Calculated properties

hybrid DFT (HSE06) run on Y3GeTe2 (P-3m1) finished: theoretical band gap = 0.0 eV
hybrid DFT (HSE06) run on AgCu2PS4 (Pmn21), point defect Cd_Ag, 1 in every 4 substituted finished: theoretical E_LUMO − E_HOMO = 0.000 eV
TM run on CrNi5 (P4/mmm), (110) slab, d_slab = 6.9 Å (remark: doubtful: it includes the strain energy of another functional's geometry) finished: specific surface energy = 3.0 J m-2
DFT (r2SCAN) run on Ca2Rh3Zn (R-3m), point defect Ga_Zn, 1 in every 4 substituted finished: density of states within about 0.4 eV of the Fermi energy = 0.734 states/eV per atom
DFT (r2SCAN) run on NiAu2Zn2 (C2/m), (001) slab, d_slab = 10.6 Å finished: specific surface energy = 0.8 J m-2
r²SCAN+rVV10 run on In8P5Sb3 (Pm), point defect Sb_In⁰ (site 6 of 8), 32-atom supercell, referenced to the pure elements finished: defect formation enthalpy ΔHf = 1.8 eV
r²SCAN+D3(BJ)-ATM run on Zr3N (R-3c), (10-10) slab, d_slab = 8.1 Å finished: density of states within about 0.2 eV of the Fermi energy = 0.784 states/eV per atom
DD-PBE0 run on Ba2NbN3 (C2/c) finished: theoretical widest band gap in the vicinity of the Fermi level = 3.102 eV, theoretical E_LUMO − E_HOMO = 3.102 eV
PET-OMAD-S (machine-learned potential) run on KAuTe2 (P4/mbm) finished: elastic stiffness constant C44 = 5.99 GPa, isotropic Poisson ratio (VRH) = 0.310, polycrystalline P-wave velocity = 2.270 km/s, aggregate shear-wave velocity VS = 1.190 km/s, Debye temperature from elastic wave velocities = 124.8 K
HSEsol run on CaPd6Bi (P4/mmm), point defect Eu_Ca, 1 in every 4 substituted finished: density of states within about 0.4 eV of the Fermi energy = 0.343 states/eV per atom, spin polarisation of the electronic states near the Fermi level = 22.37 %, M_tot per cell = 6.851 μ_B, largest single-site spin moment (m_max) = 6.774 μ_B
DFT (r2SCAN) run on Mg2Cd2Hg4TeSe7 (I4mm) finished: volume = 24 A^3/atom
HISS run on CdHg2Zn2Se5 (Imm2), (010) surface, 8.3 Å film finished: ionization potential (IP) = 6.2 eV